Calculated properties

At the GGA-PBEsol level, RhCaAsF in P4/nmm, #129 (remark: without LO-TO splitting) shows an ω_max(Γ) of 299 cm-1.
According to GGA-PBEsol, ordered Sc0.2In0.8N in Cm, #8 (remark: without LO-TO splitting) has an ω_max(Γ) of 596 cm-1.